Calculated properties

Pnma GdGaO3(100) on Pm-3m BaZrO3(110); r2SCAN+rVV10 with HSE06 band edges (remark: 4f levels left out); hole barrier from GdGaO3 into BaZrO3: -0.379 eV; electron barrier from BaZrO3 into GdGaO3: 0.766 eV
film of cubic C(100) on SrSiO3(11-1); r2SCAN+rVV10; ideal work of separation (W_sep): 0.754 J/m2; d_min (film–substrate): 1.22 Å; interfacial dipole: 0.189 eV
film of MoSe2(0001) on Ta2O5(100); r2SCAN+rVV10; ideal work of separation (W_sep): 0.401 J/m2; d_min (film–substrate): 3.04 Å; interfacial dipole: -0.140 eV
film of Ta(110) on BaSiO3(001); r2SCAN+rVV10; d_min (film–substrate): 2.09 Å; interfacial dipole: 3.74 eV